According to HSE12s, a Be atom occupying a Mg lattice site (4-fold site) in Mg3BN3 in P4/mmm (1 in 12) has a calculated largest gap near E_F of 1.487 eV and a calculated E_gap (HOMO-LUMO) of 1.487 eV.
At the HISS level, InAl3P4 in R3m shows a calculated largest gap near E_F of 2.127 eV and a calculated E_gap (HOMO-LUMO) of 2.127 eV.
At the DFT (PBEsol) level, a Se atom occupying an O lattice site (site 4 of 4) in UCu2P2O10 in C2/m (1 in 20) shows a calculated largest gap near E_F of 0.689 eV and a calculated E_gap (HOMO-LUMO) of 0.089 eV.
At the r2SCAN0 level, ordered Sn0.0625Ge0.9375 in Cm shows a calculated largest gap near E_F of 0.864 eV and a calculated E_gap (HOMO-LUMO) of 0.864 eV.